Calculated properties

WMoAl10 in P312, -1% biaxial strain in the (0001) plane / MACE-MPA-0 (machine-learned potential) / average volume per atom 14.9 Å3/atom